First-principles data

Mg2Ta2IBr7 [Cm], on the lattice of Mg2V2IBr7
functional: r2SCAN
density of states within about 0.4 eV of the Fermi energy: 0.416 states/eV per atom

InAl2Ag3Zr6 [Cmmm]
functional: PET-MAD-S 1.6 (machine-learned potential)
shear sound speed (polycrystalline): 2.229 km/s
Debye temperature ΘD from the average sound velocity: 275.1 K

MgCaLi2Br4Cl2 [P1], -2% uniaxial strain along [010]
functional: PBEsol
strain energy per atom: 1.028 meV/atom
uniaxial stress (tension positive): -0.684 GPa

pyrochlore Ti2Lu2O7, +1% biaxial strain in the (001) plane, other dimensions held
functional: r2SCAN
lowest Γ-point phonon frequency excluding acoustic modes (imaginary reported as negative): -40.11 cm⁻¹
ε∞ (isotropic average): 5.481
long-wavelength refractive index n∞ averaged over polarisation directions: 2.341
double refraction (ne − no): -0.009

La3As2P [P-3m1]
functional: HSEsol
density of states within about 0.2 eV of the Fermi energy: 0.037 states/eV per atom
G_Hill: 48.46 GPa
VRH Young's modulus: 120.0 GPa
C11: 137.5 GPa
C12: 39.11 GPa
C13: 52.66 GPa

IrLaMgGe2 [I-4m2]
functional: HSE06
remark: without LO-TO splitting
highest optical phonon frequency at Γ: 315 cm⁻¹

HgCd3SeTe3 [Amm2]
functional: LDA
cell volume per atom: 25.7 Å³/atom

AlCuSeTe [I212121]
functional: SCAN+rVV10
cell volume per atom: 24.0 Å³/atom

NiCuBa2O4 [C2/m]
functional: r2SCAN+rVV10
cell volume per atom: 15.6 Å³/atom

PoAlGaS4 [I-4]
functional: rVV10+SOC
G_Hill: 18.61 GPa
VRH Young's modulus: 44.29 GPa
maximum zone-centre phonon frequency ω_max of the modelled cell: 444.2 cm⁻¹
ΔH_mix relative to PoAl2S4 (I4/m) and PoGa2S4 (I4/m): 2.276 meV/atom
Poisson's ratio (Voigt–Reuss–Hill average): 0.190
longitudinal wave speed cL in a polycrystal: 3.429 km/s

Rh2Nb [Fd-3m]
functional: HSE06
lowest Γ-point phonon frequency excluding acoustic modes (imaginary reported as negative): -141.3 cm⁻¹

SnCo2Zr2 [Cmmm]
functional: MACE-MPA-0 (machine-learned potential)
K0: 108 GPa